{"compound": "a-SiCN:H (39 at.% H, Si36N22C28H54)", "system": "reaction Si-CH3 + H2 → Si-H + CH4 of one molecule with one Si-CH3 bond, at one 1.85 Å bond picked for a low product, with the attacked Si bonded to 2 N and 2 C, and the leaving C to 3 H and 1 Si at angles of 108°, 110° and 114° to the bond, before the molecule comes", "method": "r²SCAN+rVV10", "remark": "the glass is a bond-switching model", "net atomic charge on the attacked Si (Bader) [e]": 2.96, "partial charge (Bader) on the leaving C [e]": -0.75}